DFT results

At the transition-state theory on r²SCAN+rVV10 with PBEsol's prefactor level, one Zn adatom at the A step of Pd(111), the step with a square microfacet (remark: this method missed its lab check on barriers; the slab's magnetism may be an artefact) shows a hopping rate per path along the step edge, at its foot, at 25 °C of 140000 s⁻¹, a hopping rate per path along the step edge, at its foot, at 100 °C of 4.5e+06 s⁻¹, a hopping rate per path along the step edge, at its foot, at 250 °C of 2.3e+08 s⁻¹ and a hopping rate per path along the step edge, at its foot, at 400 °C of 2.1e+09 s⁻¹.
According to transition-state theory on RPBE with r²SCAN+rVV10's prefactor, one Mg adatom at the A step of Cu(111), the step with a square microfacet (remark: the same calculation in r2SCAN+rVV10 missed its lab check on barriers; only a scale, as the barrier is under 3 kT) has a hopping rate per path along the step edge, at its foot, at 400 °C of 2.8e+11 s⁻¹.
According to transition-state theory on RPBE with r²SCAN+rVV10's prefactor, a single In adatom at a close-packed step of Pt(100) (remark: the same calculation in r2SCAN+rVV10 missed its lab check on barriers) has a hopping rate per path along the step edge, at its foot, at 25 °C of 9.9e+06 s⁻¹, a hopping rate per path along the step edge, at its foot, at 100 °C of 1.3e+08 s⁻¹, a hopping rate per path along the step edge, at its foot, at 250 °C of 2.3e+09 s⁻¹ and a hopping rate per path along the step edge, at its foot, at 400 °C of 1.1e+10 s⁻¹.
At the transition-state theory on PBEsol with r²SCAN+rVV10's prefactor level, a single In adatom at an A step (with a square microfacet) of Ag(111) (remark: the same calculation in r2SCAN+rVV10 missed its lab check on barriers) shows a hopping rate per path along the step edge, at its foot, at 25 °C of 2.6e+08 s⁻¹, a hopping rate per path along the step edge, at its foot, at 100 °C of 1.5e+09 s⁻¹, a hopping rate per path along the step edge, at its foot, at 250 °C of 1.2e+10 s⁻¹ and a hopping rate per path along the step edge, at its foot, at 400 °C of 3.7e+10 s⁻¹.
At the transition-state theory on RPBE with r²SCAN+rVV10's prefactor level, a single Rh adatom at a close-packed step of Al(100) (remark: the same calculation in r2SCAN+rVV10 missed its lab check on barriers; the adatom is metastable, as it's lower once it enters or rearranges the surface; the prefactor is assumed, and may be tenfold off) shows a hopping rate per path along the step edge, at its foot, at 25 °C of 34 s⁻¹, a hopping rate per path along the step edge, at its foot, at 100 °C of 5000 s⁻¹, a hopping rate per path along the step edge, at its foot, at 250 °C of 1.5e+06 s⁻¹ and a hopping rate per path along the step edge, at its foot, at 400 °C of 3.6e+07 s⁻¹.